Calculated properties

[HSE06+D3(BJ)] NbWSe4 in #6: theoretical band-gap energy = 0.0 eV